Calculated properties

| Crystal | Space group | System | Method | Outward relaxation of surface O atoms relative to the slab center [Å] |
|---|---|---|---|---|
| Ag2PO3F | C2/c | (100) surface, ending in O (out of OF) over P, O, F (out of OF) and Ag | DFT-r2SCAN | -0.83 |
| MgGe2O5 | P-1 | (100) surface, ending in O over Mg | DFT-r2SCAN | -0.22 |